DFT results

4H-silicon carbide [P6<sub>3</sub>mc], Ti<sub>Si</sub>-N<sub>i</sub> complex, 4H polytype, charge 0, spin 1/2, on the quasi-cubic site of Si, about Cs symmetry, nucleus: Si with 1 N at 1.67 Å and 3 C at 1.85 to 1.86 Å, 1.67 Å from the atom with the most spin; r2SCAN on HSE06 geometries (remark: the isotropic part lacks core polarization); Fermi-contact hyperfine coupling a for silicon-29: 20.6 MHz; silicon-29 dipolar hyperfine coupling constant (A∥ − A<sub>iso</sub>)/2: 0.30 MHz